{"formula": "bare (111)-oriented rhodium surface", "case": "As atom (bonded to 3 H, and to Rh of the surface) of intact adsorbed AsH3, θ = 1.01 nm⁻²", "xc": "r2SCAN ΔSCF on r2SCAN+rVV10 geometries", "remark": "its lab check passed, but had no case like this; its calibration, in a metal, may not carry over; at best metastable, as a reacted form is lower", "core-level As 3d5/2 binding energy (from the Fermi level, calibrated to one measured line) [eV]": 42.52}
{"formula": "clean GaAs(110) surface", "case": "surface As atom (bonded to 3 Ga, and to Mo of the adsorbate; 0.3 Å below the adsorbate-free surface's top heavy atom) beside the adsorbed product of the step MoO2Cl2 → MoO2Cl* + Cl*, θ = 0.74 nm⁻²", "xc": "HSE06 ΔSCF on r2SCAN+rVV10 geometries", "remark": "its lab check passed, but had no case like this; its calibration, in a metal, may not carry over; the product may have lower forms", "core-level As 3d5/2 binding energy (from the vacuum level of the adsorbate-free surface, calibrated to one measured line) [eV]": 46.36}
{"formula": "bare (110)-oriented tungsten surface", "case": "As atom (bonded to 4 W of the surface) of reacted AsH3 (split into As (on W) and 3 × H (on W)), θ = 0.88 nm⁻²", "xc": "RPBE ΔSCF on r2SCAN+rVV10 geometries", "remark": "its lab check passed, but had no case like this; its calibration, in a metal, may not carry over; other products may be lower", "core-level As 3d5/2 binding energy (from the Fermi level, calibrated to one measured line) [eV]": 40.35}
{"formula": "gaseous triethoxyarsine (As(OEt)3)", "case": "As atom (bonded to 3 O), isolated molecule", "xc": "HSE06 ΔSCF on r2SCAN+rVV10 geometries", "remark": "its lab check passed, but lacked some of these elements; its calibration, in a metal, may not carry over", "core-level As 3d5/2 binding energy (from the vacuum level, calibrated to one measured line) [eV]": 49.63}